Relaxed structures from a DFT study of an In dangling bond (backed by two As and one O) near the interface of Al2O3 on In-terminated InAs(001)

They can include metastable forms and reference structures, such as a clean host or a free molecule. Learned potentials proposed many of the starting structures, and made any amorphous part.

A reaction's end (Al62As40FH2In48O104, net moment 1 μB), relaxed in HSE06:
257
Lattice="12.2171 0 0 0 12.2171 0 -0.1269 -0.2775 28.9809" pbc="T T T"
In 3.315 5.383 0.026
In 2.688 0.167 0.311
In 6.316 8.75 0.497
In 11.916 9.14 0.491
In 6.211 2.838 0.63
In 9.097 11.955 0.57
In 9.092 6.262 0.676
As 1.391 4.173 1.452
As 4.463 7.299 1.633
As 1.483 10.584 1.798
As 10.722 1.312 1.906
As 4.398 1.437 1.889
As 7.422 10.58 2.007
As 7.582 4.52 2.119
As 10.739 7.537 2.189
In 3.025 8.942 3.204
In 2.873 3.003 3.337
In 0.123 5.791 3.256
In 9.197 2.916 3.406
In 0.029 12.058 3.446
In 5.925 6.013 3.464
In 9.047 9.085 3.473
In 5.911 12.111 3.46
As 1.53 7.434 4.816
As 1.492 1.416 4.942
As 7.571 1.394 4.881
As 4.426 4.439 4.939
As 10.736 4.428 4.898
As 7.521 7.518 4.939
As 4.446 10.469 4.884
As 10.645 10.574 4.95
In 6.033 2.915 6.403
In 9.113 5.955 6.357
In 12.172 8.945 6.363
In 2.989 12.051 6.42
In 9.077 12.089 6.445
In 12.159 2.892 6.473
In 2.979 5.995 6.486
In 6.03 9.042 6.461
As 4.527 1.362 7.938
As 7.575 4.45 7.909
As 10.62 7.456 7.923
As 1.443 10.521 7.907
As 10.594 1.397 7.974
As 1.448 4.435 7.986
As 4.547 7.496 7.992
As 7.554 10.569 7.985
In 3.027 9.078 9.443
In 12.128 12.044 9.432
In 2.988 2.885 9.46
In 9.063 2.937 9.477
In 6.068 5.938 9.499
In 12.084 5.907 9.497
In 9.089 8.989 9.45
In 6.043 12.106 9.527
As 1.498 7.47 10.847
As 1.418 1.371 10.975
As 7.556 1.452 11.046
As 4.534 4.367 10.995
As 7.592 7.467 11.021
As 10.616 10.533 10.957
As 4.487 10.607 11.039
As 10.57 4.387 11.087
In 2.958 5.941 12.394
In 0.027 8.996 12.351
In 6.028 9.01 12.496
In 9.107 12.088 12.474
In 2.964 -0.04 12.563
In 12.101 2.805 12.579
In 9.105 5.983 12.626
In 6.013 2.91 12.65
As 4.379 7.508 13.901
As 10.835 7.504 13.903
As 7.494 10.655 13.937
As 1.439 4.429 13.974
As 1.415 10.561 13.967
As 10.647 1.219 14.188
As 4.454 1.397 14.221
As 7.461 4.53 14.201
In 9.214 9.155 15.158
In 8.763 2.581 15.379
In 3.173 3.29 15.542
In 0.007 5.949 15.532
In 2.94 9.142 15.52
In 5.712 6.013 15.62
H 8.248 7.712 15.643
In 12.012 11.66 15.711
In 5.884 11.882 15.713
O 7.194 1.326 16.009
O 4.737 10.087 16.113
O 10.99 9.91 16.266
O 4.001 5.02 16.503
O 10.882 5.14 16.746
O 6.384 7.549 16.904
O 1.386 6.713 16.994
O 3.767 7.707 17.13
O 1.158 0.07 17.224
Al 5.162 8.763 17.208
O 2.377 2.609 17.349
O 8.304 9.811 17.26
O 8.919 2.663 17.422
O 1.74 9.627 17.479
Al 3.029 6.105 17.584
O 9.736 7.729 17.601
Al 7.948 8.075 17.576
Al 9.791 5.953 17.75
Al 7.251 1.354 17.776
O 11.449 1.796 17.795
O 8.152 5.331 17.833
O 5.998 0.073 17.93
Al 0.913 1.681 17.937
Al 10.731 9.194 17.852
Al 1.334 8.073 18.136
O 8.653 0.459 18.44
Al 1.842 11.145 18.382
Al 8.664 10.954 18.524
Al 8.202 3.773 18.575
O 5.691 9.628 18.6
Al 9.973 1.755 18.709
O 6.711 2.785 18.739
O 10.422 10.661 18.804
O 11.996 8.457 18.913
O 3.41 11.481 18.914
Al 2.919 3.136 18.971
O 2.607 4.875 18.955
Al 5.085 11.238 18.988
O 2.431 7.355 19.314
O 7.55 7.72 19.299
O 5.52 5.131 19.429
O 10.029 5.897 19.49
O 1.577 2.134 19.598
O 9.193 3.036 19.86
Al 6.378 6.511 19.886
O 8.022 10.233 19.947
O 0.772 11.533 19.875
Al 5.782 3.546 20.049
O 4.215 2.647 20.093
Al 6.558 9.166 20.183
Al 11.18 11.516 20.153
O 10.604 0.94 20.303
O 0.236 6.187 20.338
O 5.264 7.824 20.344
Al 1.943 5.7 20.425
O 11.533 3.401 20.469
Al 11.137 5.049 20.54
Al 11.632 7.825 20.565
Al 3.561 7.911 20.558
Al 9.073 6.622 20.842
O 5.528 10.795 20.758
Al 0.81 2.8 21.042
O 9.887 8.172 20.953
O 7.468 6.079 21.229
O 2.97 9.419 21.242
Al 1.53 -0.06 21.407
Al 10.085 2.396 21.36
Al 8.914 9.745 21.417
O 3.098 6.504 21.508
O 10.595 10.542 21.522
O 3.284 0.097 21.623
O 6.672 3.594 21.578
O 1.697 4.232 21.577
O 5.914 1.092 21.657
Al 4.218 1.659 21.653
O 10.13 5.55 21.876
O 7.339 8.828 21.915
Al 4.074 10.662 21.921
O 0.294 8.277 21.966
O 0.828 1.398 22.098
Al 6.587 11.744 22.238
O 8.758 1.682 22.345
O 8.265 11.174 22.34
Al 1.652 9.334 22.516
O 0.84 10.932 22.455
Al 7.062 2.182 22.594
Al 7.084 5.171 22.71
O 3.84 2.72 22.947
O 10.989 2.962 22.909
O 5.286 5.187 23.032
Al 4.028 6.415 22.981
Al 11.417 10.763 23.091
O 4.815 7.932 23.152
O 5.35 10.939 23.164
Al 8.974 0.204 23.436
Al 1.49 4.579 23.36
O 0.119 5.615 23.429
Al 6.523 8.191 23.364
O 10.848 0.214 23.493
O 8.474 4.355 23.475
Al 12.067 1.688 23.635
Al 10.427 4.984 23.587
O 3.009 10.399 23.605
O 7.151 0.579 23.784
Al 0.005 7.436 23.802
O 1.778 8.229 23.85
Al 4.797 3.746 23.94
O 7.251 6.673 23.926
O 2.836 5.57 24.051
O 6.349 2.848 24.174
O 11.498 9.367 24.165
O 1.063 3.133 24.273
O 10.457 6.738 24.302
Al 4.262 11.314 24.448
O 8.944 11.357 24.945
O 6.58 9.103 24.958
O 4.488 0.688 25.059
Al 8.308 3.634 25.071
Al 2.672 9.173 25.065
O 0.643 0.877 25.215
Al 6.493 1.288 25.325
O 10.052 4.141 25.32
Al 7.499 10.491 25.524
O 4.478 4.511 25.584
Al 3.385 5.948 25.741
Al 7.317 6.448 25.712
O 0.348 7.507 25.695
O 3.572 7.751 25.772
O 4.218 10.157 25.784
O 8.164 2.031 25.902
Al 1.311 2.43 25.864
Al 11.985 9.266 25.891
O 7.188 4.686 25.971
Al 10.44 6.902 26.032
O 1.441 10.137 26.007
Al 5.205 8.454 26.169
O 6.452 11.746 26.212
O 11.398 10.912 26.397
Al 0.69 11.768 26.404
O 5.858 6.896 26.534
O 8.744 7.064 26.53
Al 9.725 11.21 26.546
Al 4.109 1.398 26.631
O 5.659 2.242 26.717
O 2.756 2.365 26.735
Al 10.914 4.015 26.828
Al 5.691 4.053 26.787
O 10.709 8.451 26.917
O 8.433 10.006 26.928
O 0.15 3.064 27.003
O 2.279 5.677 27.097
O 11.37 5.702 27.088
Al 5.123 10.988 27.111
Al 0.731 6.616 27.195
Al 8.698 1.82 27.622
O 9.617 0.304 27.654
O 5.517 9.41 27.726
O 4.059 -0.022 27.751
Al 9.113 8.619 27.772
O 0.964 0.343 27.988
O 10.021 2.993 27.969
F 7.626 3.656 28.069
O 5.008 4.187 28.426
H 8.287 4.314 28.384
O 0.881 7.649 28.534
In 11.898 2.014 28.8
O 7.596 1.279 28.912
O 8.058 7.778 28.963
O 9.997 9.827 28.951

A reaction's end (Al62As40FH2In48O104, net moment 1 μB), relaxed in HSE06:
257
Lattice="12.2171 0 0 0 12.2171 0 -0.1269 -0.2775 28.9809" pbc="T T T"
In 3.283 5.309 0.039
In 2.654 0.192 0.294
In 11.874 9.092 0.448
In 6.303 8.751 0.484
In 6.233 2.838 0.615
In 8.957 6.172 0.563
In 9.039 11.963 0.596
As 1.352 4.15 1.475
As 4.455 7.289 1.618
As 1.46 10.564 1.763
As 10.718 1.297 1.925
As 4.391 1.45 1.88
As 7.406 10.546 2.041
As 7.581 4.532 2.095
As 10.655 7.445 2.091
In 0.153 5.824 3.203
In 3.034 8.95 3.17
In 2.874 3.05 3.324
In 9.213 2.956 3.383
In 5.935 6.026 3.441
In 9.077 9.037 3.437
In 0.047 12.04 3.428
In 5.899 12.122 3.449
As 1.524 7.463 4.802
As 1.501 1.424 4.921
As 7.578 1.415 4.856
As 4.445 4.453 4.936
As 10.761 4.459 4.879
As 7.527 7.519 4.94
As 4.437 10.48 4.879
As 10.644 10.563 4.927
In 6.043 2.926 6.402
In 9.121 5.953 6.352
In 12.178 8.961 6.366
In 2.985 12.065 6.418
In 9.077 12.093 6.416
In 12.159 2.894 6.454
In 2.973 6.008 6.468
In 6.028 9.051 6.45
As 4.532 1.372 7.932
As 7.584 4.455 7.913
As 10.624 7.463 7.918
As 1.446 10.535 7.91
As 10.594 1.399 7.958
As 1.45 4.439 7.971
As 4.545 7.502 7.982
As 7.555 10.58 7.973
In 9.091 8.999 9.45
In 3.031 9.086 9.449
In 12.13 12.059 9.438
In 2.991 2.895 9.464
In 9.071 2.939 9.482
In 6.069 5.946 9.499
In 12.088 5.914 9.496
In 6.046 12.114 9.53
As 1.501 7.475 10.843
As 1.422 1.383 10.979
As 7.557 1.461 11.047
As 4.538 4.375 10.994
As 7.595 7.475 11.018
As 10.618 10.542 10.955
As 4.49 10.617 11.041
As 10.579 4.393 11.088
In 2.959 5.948 12.403
In 0.033 9.006 12.36
In 6.031 9.016 12.508
In 9.108 12.096 12.483
In 2.965 -0.032 12.579
In 12.106 2.815 12.596
In 9.108 5.992 12.636
In 6.016 2.921 12.662
As 4.376 7.517 13.901
As 10.846 7.508 13.905
As 7.497 10.663 13.941
As 1.444 4.44 13.985
As 1.415 10.569 13.977
As 10.648 1.226 14.193
As 4.454 1.413 14.229
As 7.459 4.545 14.206
In 9.217 9.163 15.171
In 8.764 2.595 15.388
In 2.932 9.145 15.546
In 3.175 3.305 15.568
In 0.015 5.96 15.554
In 5.701 6.026 15.636
H 8.27 7.706 15.627
In 12.008 11.669 15.731
In 5.883 11.892 15.725
O 7.194 1.338 16.006
O 4.739 10.096 16.102
O 10.999 9.907 16.269
O 4.001 5.033 16.525
O 10.883 5.151 16.757
O 6.401 7.573 16.878
O 1.394 6.723 17.004
O 3.785 7.713 17.115
O 1.161 0.071 17.229
Al 5.174 8.776 17.202
O 8.312 9.818 17.254
O 2.376 2.609 17.36
O 8.915 2.674 17.426
O 1.745 9.626 17.492
Al 3.037 6.123 17.626
O 9.739 7.734 17.609
Al 7.952 8.084 17.587
Al 7.251 1.366 17.778
O 11.445 1.788 17.782
O 8.156 5.338 17.844
Al 9.795 5.958 17.771
O 5.998 0.083 17.924
Al 0.909 1.681 17.947
Al 10.738 9.196 17.861
Al 1.337 8.075 18.157
O 8.654 0.464 18.432
Al 1.846 11.149 18.393
Al 8.67 10.96 18.524
Al 8.197 3.78 18.587
O 5.697 9.641 18.593
Al 9.974 1.759 18.712
O 6.704 2.793 18.738
O 10.429 10.67 18.798
O 11.999 8.46 18.924
O 3.416 11.495 18.907
Al 2.913 3.13 18.989
O 2.605 4.868 18.972
Al 5.089 11.249 18.991
O 2.466 7.342 19.3
O 7.536 7.731 19.292
O 5.523 5.141 19.431
O 10.038 5.899 19.509
O 1.567 2.131 19.605
O 9.191 3.035 19.862
Al 6.387 6.516 19.902
O 8.028 10.237 19.942
O 0.775 11.536 19.877
O 4.209 2.655 20.11
Al 5.776 3.553 20.057
Al 6.558 9.174 20.183
Al 11.183 11.519 20.157
O 10.606 0.943 20.299
O 0.252 6.193 20.34
O 5.267 7.83 20.346
O 11.534 3.404 20.456
Al 1.95 5.68 20.453
Al 11.157 5.054 20.554
Al 11.632 7.827 20.578
Al 3.568 7.902 20.575
O 5.529 10.8 20.749
Al 9.094 6.61 20.881
O 9.886 8.172 20.96
Al 0.801 2.796 21.054
O 7.482 6.08 21.236
O 2.965 9.419 21.222
Al 1.532 -0.062 21.416
Al 10.081 2.398 21.364
Al 8.91 9.749 21.42
O 3.101 6.498 21.527
O 10.593 10.54 21.517
O 3.284 0.101 21.629
O 6.679 3.604 21.571
O 1.7 4.219 21.592
O 5.905 1.099 21.657
Al 4.213 1.674 21.686
O 10.161 5.554 21.897
O 7.337 8.834 21.909
Al 4.072 10.661 21.906
O 0.298 8.285 21.968
O 0.828 1.393 22.102
O 8.752 1.685 22.343
O 8.262 11.175 22.345
Al 6.582 11.754 22.252
Al 1.661 9.332 22.52
O 0.837 10.928 22.454
Al 7.056 2.193 22.591
Al 7.092 5.177 22.728
O 10.997 2.957 22.899
O 3.841 2.75 22.971
Al 4.033 6.413 23.008
O 5.3 5.192 23.052
O 4.818 7.937 23.148
Al 11.414 10.758 23.089
O 5.339 10.929 23.154
Al 8.969 0.214 23.436
Al 1.52 4.557 23.39
O 0.156 5.607 23.436
Al 6.527 8.205 23.367
O 10.843 0.211 23.482
O 8.489 4.354 23.473
Al 12.066 1.682 23.637
Al 10.451 4.979 23.614
O 2.999 10.362 23.585
O 7.135 0.574 23.771
Al 0.028 7.419 23.815
O 1.8 8.187 23.826
O 7.262 6.689 23.918
Al 4.805 3.765 23.99
O 2.886 5.518 24.092
O 6.348 2.847 24.161
O 11.496 9.365 24.165
O 1.046 3.122 24.291
O 10.493 6.732 24.319
Al 4.238 11.284 24.434
O 4.393 0.661 25.024
O 6.592 9.124 24.957
O 8.937 11.404 24.961
Al 8.331 3.644 25.079
Al 2.671 9.126 25.061
O 0.638 0.856 25.194
Al 6.482 1.293 25.308
O 10.066 4.146 25.333
Al 7.501 10.515 25.534
O 4.569 4.495 25.656
Al 7.331 6.469 25.709
O 0.378 7.535 25.698
Al 3.466 5.909 25.79
O 3.589 7.725 25.773
O 4.205 10.132 25.773
O 8.145 2.022 25.878
Al 1.254 2.419 25.889
Al 11.973 9.263 25.893
O 7.238 4.715 25.965
O 1.437 10.114 25.976
Al 10.453 6.908 26.053
Al 5.211 8.466 26.17
O 6.414 11.753 26.184
Al 0.703 11.729 26.348
O 11.383 10.914 26.381
O 5.88 6.923 26.545
O 8.743 7.199 26.456
Al 4.049 1.392 26.589
Al 9.728 11.299 26.559
O 5.606 2.185 26.667
O 2.698 2.358 26.76
Al 5.824 3.983 26.879
Al 10.857 4.038 26.895
O 0.034 2.965 27.008
O 11.442 5.699 27.044
O 10.744 8.445 26.98
O 8.445 10.087 26.957
O 2.309 5.662 27.109
Al 5.091 11 27.095
Al 0.776 6.621 27.185
O 4.004 -0.028 27.727
O 9.7 0.431 27.662
Al 8.544 1.934 27.655
O 5.512 9.435 27.726
Al 9.096 8.649 27.756
O 0.92 0.261 27.949
O 9.931 3 27.997
F 7.359 3.429 27.985
H 9.247 5.254 28.033
In 11.544 1.659 28.542
O 4.962 4.143 28.457
O 0.913 7.641 28.541
O 7.579 1.144 28.946
O 8.039 7.788 28.94
O 9.974 9.861 28.966

A reaction's end (Al62As40FHIn48O104), relaxed in HSE06:
256
Lattice="12.2171 0 0 0 12.2171 0 -0.1269 -0.2775 28.9809" pbc="T T T"
In 3.288 5.436 0.01
In 2.658 0.135 0.321
In 6.102 2.928 0.543
In 6.306 8.759 0.462
In 11.948 8.993 0.493
In 9.281 11.726 0.633
In 8.897 6.24 0.829
As 1.403 4.176 1.464
As 4.47 7.307 1.634
As 1.45 10.542 1.794
As 10.748 1.291 1.869
As 4.387 1.445 1.858
As 7.433 10.547 1.996
As 7.521 4.485 2.095
As 10.699 7.462 2.191
In 3.017 8.934 3.206
In 9.178 2.865 3.347
In 2.874 2.992 3.335
In 0.115 5.747 3.272
In 0.033 12.052 3.445
In 5.904 12.121 3.418
In 5.925 6.026 3.469
In 9.056 9.051 3.502
As 1.517 7.42 4.808
As 1.498 1.403 4.942
As 7.561 1.382 4.86
As 4.431 4.433 4.928
As 10.704 4.377 4.875
As 4.456 10.469 4.861
As 10.646 10.565 4.946
As 7.518 7.504 4.962
In 6.028 2.905 6.396
In 9.113 5.922 6.357
In 12.171 8.932 6.366
In 2.995 12.035 6.413
In 9.07 12.079 6.434
In 12.146 2.868 6.464
In 2.974 5.983 6.477
In 6.02 9.043 6.463
As 4.526 1.351 7.932
As 7.568 4.431 7.91
As 10.616 7.437 7.914
As 1.444 10.51 7.901
As 10.587 1.377 7.972
As 1.44 4.419 7.97
As 4.539 7.487 7.984
As 7.55 10.564 7.981
In 9.086 8.976 9.443
In 3.024 9.066 9.444
In 12.127 12.027 9.434
In 2.983 2.876 9.453
In 9.059 2.921 9.478
In 6.059 5.926 9.496
In 12.084 5.894 9.489
In 6.041 12.1 9.528
As 1.495 7.455 10.842
As 1.416 1.362 10.97
As 7.553 1.442 11.05
As 4.523 4.357 10.994
As 7.586 7.456 11.013
As 10.616 10.51 10.956
As 4.485 10.598 11.035
As 10.569 4.377 11.079
In 2.945 5.928 12.402
In 0.028 8.973 12.358
In 6.022 8.998 12.495
In 9.105 12.07 12.471
In 2.963 -0.048 12.563
In 12.102 2.8 12.576
In 9.103 5.975 12.62
In 6.01 2.906 12.653
As 4.369 7.501 13.898
As 10.832 7.484 13.912
As 7.491 10.641 13.934
As 1.416 4.431 13.988
As 1.418 10.548 13.961
As 10.65 1.208 14.176
As 4.448 1.395 14.221
As 7.461 4.529 14.198
In 9.218 9.154 15.161
In 8.768 2.573 15.365
In 3.165 3.292 15.539
In 2.941 9.138 15.53
In -0.008 5.947 15.575
In 5.713 6.02 15.62
H 8.291 7.698 15.665
In 12.019 11.656 15.703
In 5.886 11.881 15.711
O 7.208 1.317 15.985
O 4.741 10.086 16.1
O 10.998 9.904 16.256
O 3.997 5.026 16.492
O 10.959 5.17 16.898
O 6.4 7.571 16.868
O 1.405 6.75 16.976
O 3.785 7.713 17.145
O 1.159 0.089 17.205
Al 5.176 8.773 17.206
O 2.364 2.629 17.348
O 8.325 9.816 17.261
O 8.915 2.662 17.409
O 1.748 9.646 17.477
Al 3.034 6.117 17.576
O 9.744 7.737 17.647
Al 7.956 8.077 17.579
Al 7.268 1.364 17.755
O 11.447 1.818 17.788
O 6.016 0.08 17.906
Al 0.907 1.693 17.933
O 8.186 5.346 17.858
Al 9.818 5.975 17.855
Al 10.729 9.209 17.85
Al 1.333 8.096 18.134
O 8.659 0.466 18.44
Al 1.856 11.173 18.369
Al 8.673 10.961 18.53
Al 8.211 3.777 18.569
O 5.687 9.643 18.6
Al 9.977 1.761 18.71
O 6.712 2.799 18.701
O 10.437 10.682 18.793
O 2.593 4.905 18.946
O 11.993 8.47 18.909
O 3.426 11.522 18.878
Al 2.903 3.164 18.966
Al 5.098 11.263 18.979
O 2.413 7.379 19.326
O 7.516 7.747 19.283
O 5.526 5.163 19.39
O 1.565 2.155 19.601
O 10.001 5.913 19.609
O 9.213 3.05 19.849
Al 6.391 6.526 19.894
O 0.785 11.581 19.85
Al 5.766 3.563 19.994
O 8.046 10.226 19.951
O 4.208 2.671 20.062
Al 11.195 11.535 20.143
Al 6.567 9.181 20.182
O 10.629 0.96 20.296
Al 1.939 5.742 20.425
O 0.213 6.202 20.383
O 5.274 7.84 20.374
Al 3.568 7.941 20.547
O 11.528 3.408 20.563
Al 11.129 5.055 20.62
Al 11.634 7.857 20.568
O 5.554 10.848 20.737
Al 9.092 6.6 21.007
O 9.9 8.156 21.037
Al 0.843 2.833 21.056
O 3.015 9.477 21.189
O 7.461 6.073 21.258
Al 1.536 0.018 21.383
Al 10.09 2.403 21.372
Al 8.915 9.756 21.438
O 6.613 3.608 21.522
O 3.111 6.535 21.504
O 10.592 10.568 21.51
O 3.289 0.162 21.589
O 1.719 4.271 21.555
O 5.909 1.178 21.742
Al 4.225 1.73 21.664
O 0.328 8.353 21.925
O 7.376 8.793 21.919
Al 4.099 10.74 21.874
O 10.102 5.447 22.009
O 0.815 1.451 22.129
O 8.777 1.645 22.301
Al 6.604 11.851 22.286
O 0.844 10.995 22.401
O 8.249 11.172 22.355
Al 1.695 9.415 22.454
Al 7.134 2.338 22.711
Al 7.003 5.084 22.679
O 3.64 2.81 22.883
O 10.985 3.043 23.027
O 5.247 5.154 23.041
Al 4.039 6.433 22.976
Al 11.439 10.809 23.062
O 4.877 7.902 23.211
O 5.348 10.996 23.152
Al 8.987 0.202 23.437
Al 1.655 4.563 23.368
O 0.292 5.644 23.421
Al 6.59 8.107 23.353
O 10.86 0.245 23.502
O 8.073 3.924 23.501
O 2.984 10.44 23.549
Al 10.784 4.984 23.641
Al 12.072 1.739 23.691
O 1.879 8.24 23.714
O 7.21 0.606 23.824
Al 0.145 7.508 23.787
Al 4.659 3.725 23.936
O 7.309 6.545 23.91
O 2.934 5.594 24.1
O 11.564 9.439 24.145
O 6.042 2.691 24.218
O 10.639 6.795 24.241
O 1.098 3.188 24.32
Al 4.221 11.312 24.417
O 6.606 9.035 24.931
O 8.953 11.296 24.931
O 4.405 0.652 25.095
Al 2.582 9.178 25.056
Al 8.357 3.621 25.186
O 0.529 1.005 25.312
Al 6.411 1.26 25.322
O 10.014 4.317 25.328
Al 7.485 10.451 25.493
O 4.439 4.4 25.602
Al 7.243 6.337 25.696
O 0.616 7.727 25.666
O 4.222 10.143 25.726
Al 3.645 6.024 25.79
O 3.49 7.828 25.788
O 8.111 2.013 25.913
Al 10.394 6.864 25.945
Al 11.995 9.321 25.873
Al 1.264 2.557 25.953
Al 5.152 8.462 26.031
O 1.44 10.274 25.962
O 7.213 4.593 26.181
O 5.616 6.756 26.243
O 6.433 11.7 26.191
O 8.681 7.055 26.408
Al 0.645 11.839 26.423
O 11.377 10.924 26.469
Al 9.682 11.106 26.537
Al 4.039 1.325 26.671
O 5.601 2.139 26.808
O 2.692 2.295 26.835
Al 5.637 3.923 26.76
O 11.568 5.793 26.805
O 10.693 8.411 26.792
O 8.397 9.901 26.893
Al 10.821 4.171 26.972
O 0.185 3.302 27.104
O 2.434 5.735 27.086
Al 0.875 6.679 27.073
Al 5.103 10.93 27.075
Al 8.692 1.706 27.588
O 5.524 9.323 27.641
O 9.38 0.096 27.715
Al 9.088 8.499 27.679
O 4.026 -0.118 27.769
O 10.116 2.699 27.762
O 0.915 0.353 28.036
F 9.655 5.063 28.152
O 5.029 4.241 28.397
O 0.941 7.567 28.534
In 11.925 2.053 28.764
O 7.982 7.632 28.844
O 7.575 1.635 28.887
O 10.003 9.62 28.93
